amorphous In-Zn oxide (In:Zn = 1:2), metal atom (of those within 4 Å) whose 1s level changes most at an O vacancy (charge +2) by HSE06 on r2SCAN geometries (remark: such values missed their lab check; a learned potential made the glass; some sites include a lasting rearrangement of the glass) -> mean absolute ⁶⁷Zn quadrupolar coupling constant C_Q over 22 sites where that atom is Zn 45.6 MHz, minimum magnitude of the ⁶⁷Zn quadrupolar coupling constant C_Q over 22 sites where that atom is Zn 12.1 MHz, greatest magnitude of C_Q = e²qQ/h for ⁶⁷Zn among 22 sites where the species is Zn 56.2 MHz, 1σ variation over 22 Zn sites in the unsigned ⁶⁷Zn NMR quadrupolar coupling C_Q 12.5 MHz, average of abs(C_Q) for zinc-67 over the 15 sites where it is bound to 3 O 51.9 MHz, average of abs(C_Q) for zinc-67 over the 7 sites where it is bound to 4 O 32.0 MHz
amorphous indium gallium zinc oxide with an atomic ratio of In:Ga:Zn = 5:1:3, metal with a share of the trapped electrons at an O vacancy (charge 0) by HSE06 on r2SCAN geometries (remark: such values missed their lab check; a learned potential made the glass; some sites may ionize in a larger cell; some sites aren't minima in HSE06) -> mean absolute ⁶⁷Zn quadrupolar coupling constant C_Q over 8 sites where that atom is Zn 19.7 MHz, minimum magnitude of the ⁶⁷Zn quadrupolar coupling constant C_Q over 8 sites where that atom is Zn 10.7 MHz, greatest magnitude of C_Q = e²qQ/h for ⁶⁷Zn among 8 sites where the species is Zn 31.4 MHz, 1σ variation over 8 Zn sites in the unsigned ⁶⁷Zn NMR quadrupolar coupling C_Q 9.1 MHz
amorphous Ga-Zn oxide (Ga:Zn = 1:5), nearest metal to an H on metal at an O vacancy holding one H (charge -1; with two electrons trapped on metals) by r2SCAN (remark: such values missed their lab check; a learned potential made the glass; some sites may ionize in a larger cell; some sites aren't minima in HSE06; most sites are probably less stable than at charge +1) -> mean absolute ⁶⁷Zn quadrupolar coupling constant C_Q over 19 sites where that atom is Zn 19.2 MHz, minimum magnitude of the ⁶⁷Zn quadrupolar coupling constant C_Q over 19 sites where that atom is Zn 10.8 MHz, greatest magnitude of C_Q = e²qQ/h for ⁶⁷Zn among 19 sites where the species is Zn 38.7 MHz, 1σ variation over 19 Zn sites in the unsigned ⁶⁷Zn NMR quadrupolar coupling C_Q 6.7 MHz, size of the quadrupole coupling C_Q of ⁶⁷Zn, mean over the 4 sites where it's bonded to 2 O and 1 H 15.4 MHz, size of the quadrupole coupling C_Q of ⁶⁷Zn, mean over the 14 sites where it's bonded to 3 O and 1 H 18.8 MHz
amorphous indium gallium zinc oxide with an atomic ratio of In:Ga:Zn = 3:1:2, nearest metal to an H on metal at an O vacancy holding two H (charge 0) by LAK on r2SCAN geometries (remark: such values missed their lab check; a learned potential made the glass; some sites include a lasting rearrangement of the glass) -> mean absolute ⁶⁷Zn quadrupolar coupling constant C_Q over 5 sites where that atom is Zn 23.0 MHz, minimum magnitude of the ⁶⁷Zn quadrupolar coupling constant C_Q over 5 sites where that atom is Zn 10.9 MHz, greatest magnitude of C_Q = e²qQ/h for ⁶⁷Zn among 5 sites where the species is Zn 36.1 MHz, 1σ variation over 5 Zn sites in the unsigned ⁶⁷Zn NMR quadrupolar coupling C_Q 9.7 MHz
amorphous indium gallium zinc oxide with an atomic ratio of In:Ga:Zn = 1:1:4, metal with a share of the trapped electrons at an O vacancy holding one H (charge -1; with two electrons trapped on metals) by r2SCAN (remark: such values missed their lab check; a learned potential made the glass; most sites may ionize in a larger cell; some sites include a lasting rearrangement of the glass; most sites are probably less stable than at charge +1) -> mean absolute ⁶⁷Zn quadrupolar coupling constant C_Q over 14 sites where that atom is Zn 24.9 MHz, minimum magnitude of the ⁶⁷Zn quadrupolar coupling constant C_Q over 14 sites where that atom is Zn 11.5 MHz, greatest magnitude of C_Q = e²qQ/h for ⁶⁷Zn among 14 sites where the species is Zn 43.6 MHz, 1σ variation over 14 Zn sites in the unsigned ⁶⁷Zn NMR quadrupolar coupling C_Q 11.4 MHz, average of abs(C_Q) for zinc-67 over the 9 sites where it is bound to 3 O 20.2 MHz
amorphous In-Ga-Zn oxide (In:Ga:Zn = 2:1:1), metal with a share of the trapped electrons at an O vacancy (charge 0) by r2SCAN (remark: such values missed their lab check; a learned potential made the glass; some sites may ionize in a larger cell) -> mean absolute ⁶⁷Zn quadrupolar coupling constant C_Q over 6 sites where that atom is Zn 22.6 MHz, minimum magnitude of the ⁶⁷Zn quadrupolar coupling constant C_Q over 6 sites where that atom is Zn 14.6 MHz, greatest magnitude of C_Q = e²qQ/h for ⁶⁷Zn among 6 sites where the species is Zn 44.8 MHz, 1σ variation over 6 Zn sites in the unsigned ⁶⁷Zn NMR quadrupolar coupling C_Q 11.3 MHz, mean absolute ⁷¹Ga quadrupolar coupling constant C_Q over 21 sites where that atom is Ga 19.4 MHz, minimum absolute ⁷¹Ga quadrupolar coupling constant C_Q among 21 sites where that atom is Ga 11.7 MHz
a-Ga-Zn-O (cation ratio Ga:Zn = 2:1), metal with a share of the trapped electrons at interstitial H (charge -1; with two electrons trapped on metals) by LAK on r2SCAN geometries (remark: such values missed their lab check; a learned potential made the glass; some sites may ionize in a larger cell; some sites aren't minima in HSE06; most sites include a lasting rearrangement of the glass) -> mean absolute ⁶⁷Zn quadrupolar coupling constant C_Q over 21 sites where that atom is Zn 24.2 MHz, minimum magnitude of the ⁶⁷Zn quadrupolar coupling constant C_Q over 21 sites where that atom is Zn 11.8 MHz, greatest magnitude of C_Q = e²qQ/h for ⁶⁷Zn among 21 sites where the species is Zn 45.0 MHz, 1σ variation over 21 Zn sites in the unsigned ⁶⁷Zn NMR quadrupolar coupling C_Q 10.3 MHz, average of abs(C_Q) for zinc-67 over the 3 sites where it is bound to 2 O 38.7 MHz, average of abs(C_Q) for zinc-67 over the 18 sites where it is bound to 3 O 21.8 MHz